Co2Ni3Cu2 [R3m], (11-20) surface, 3.7 Å film / DFT-PBE / mean nearest-neighbour (NN) spacing 2.373 Å / geometric slab thickness excluding atomic radii 2.490 Å / shortest interatomic distance 2.208 Å
CuAu-ordered InAlAs2 [P-4m2, tetragonal], neutral missing In atom, (001) biaxial strain ε = -2.4%, 32-atom cell, relative to the pure elements / DFT-PBEsol / formation energy E_f 2.8 eV
orthorhombic GaAlNAs [Pmm2, orthorhombic], C atom occupying a N lattice site, 25% C doping / PBE+D3(BJ) / density of states within about 0.4 eV of the Fermi energy 0.179 states/eV per atom
tetragonal Sr2TiNbO6 [P4/mmm, tetragonal], Hf atom occupying a Ti lattice site, site fraction 1/4 / DFT-PBEsol / density of states within about 0.4 eV of the Fermi energy 0.214 states/eV per atom